Q: What does DFT (r2SCAN) give for monoclinic NiAlF7 (P2_1/c, monoclinic)?
A: The volume is 11.0 A^3/atom.

Q: What does DFT (r2SCAN) give for Cs2GeAs2 (Ibam)?
A: The shear modulus G is 7 GPa and the Young's modulus (Y) is 18 GPa.